We ran r2SCAN+D4 on AlGeS (R-3m) and found that its bulk modulus is 40 GPa.

When Ti4AlC3 (P63/mmc) (spin-orbit: if heavy) is calculated with phonons alone in r2SCAN, at 300 K, the phonon-limited resistivity at 300 K is 16.70 μΩ cm and the mean free path of electrons at 300 K in r2SCAN, with any correction for spin-orbit coupling is 14.9 nm.

We ran HSE06 on BaPd2O3 (Cmmm) and found that its theoretical band gap is 1.14 eV.

When HfSn2S4 (Pbam) is calculated with r2SCAN+rVV10, the shear modulus is 17 GPa and the Young's modulus is 40 GPa.